Simulation summary

Crystal & Space group & Case & Method & Remark & Result \\
\hline
BaMn2NAs & I4mm & - & r2SCAN & - & magnetic moment per atom 0.71 μB per atom \\
SrGeF6 & Fm-3m, No. 225 & - & HSE06 & without LO-TO splitting & highest-frequency Γ mode without LO–TO splitting 660 cm-1 \\
RbHI2 & I4/mcm, No. 140 & - & r2SCAN & - & formation enthalpy -1.00 eV per atom \\
BaAgGa3 & I4mm, No. 107 & (001) biaxial strain, ε = +2.4% & PBEsol & - & lowest zone-center optical phonon frequency (negative if imaginary) 60.45 cm-1 \\
H3BOF4 & P-1, No. 2 & under 6 GPa & HSE06+D3(BJ) & without LO-TO splitting & highest-frequency Γ mode without LO–TO splitting 3348 cm-1 \\
Rb2HgZnF6 & Fm-3m, No. 225 & - & PBEsol & doubtful & hole effective mass (harmonic mean over directions) 0.938 m0 \\
MgCdSeTe & R3m, No. 160 & - & WC & - & atomic volume 30.1 Å³ per atom \\
LaCoAl6 & P4/mmm, No. 123 & - & LDA & - & density of electronic states g(E) within roughly 0.2 eV on either side of the Fermi level 0.406 states/eV per atom \\
AcScTeO6 & P312 & +2% uniaxial strain along [0001], other dimensions held & PBEsol+D3(BJ) & without LO-TO splitting & highest-frequency Γ mode without LO–TO splitting 673 cm-1 \\
cubic Rb2SiF6 & Fm-3m & - & B3PW91 & - & calculated minimum direct energy gap 9.766 eV \\
tetragonal GeAs & - & - & GAM & - & density of electronic states g(E) within roughly 0.2 eV on either side of the Fermi level 0.307 states/eV per atom; Fermi-surface average of vF 11.53 10⁵ m/s; free-carrier plasma energy averaged over all directions 7.119 eV; intraband plasma energy for polarisation parallel to the basal plane 8.568 eV; unscreened plasma frequency along c 2.288 eV; bulk resistivity × MFP, directional mean 12.20 10⁻¹⁶ Ω m² \\
LiRhS2 & P-3m1, No. 164 & - & TASK & - & calculated bandgap 1.21 eV \\
Sr2RuAlO6 & Fm-3m, No. 225 & (001) biaxial strain, ε = +1% & MS1 & not the ground state & max. atomic spin moment ms 1.942 μ_B; strain energy 2.005 meV per atom; average in-plane stress (σxx + σyy)/2 (tensile > 0) 3.039 GPa \\
In5N2PAs2 & Cm & - & PET-OMat-S (machine-learned potential) & - & atomic volume 22.7 Å³ per atom \\
TlGeSbBr6 & P312, No. 149 & - & HSE06 & - & formation enthalpy -0.74 eV per atom \\
Mo2NiGa & F-43m, No. 216 & lattice fixed to that of Fe2NiGa & r2SCAN & doubtful: the cells may be in different spin or electronic states, so their differences needn't come from the stated change & density of electronic states g(E) within roughly 0.2 eV on either side of the Fermi level 0.495 states/eV per atom; Fermi-surface average of vF 3.789 10⁵ m/s \\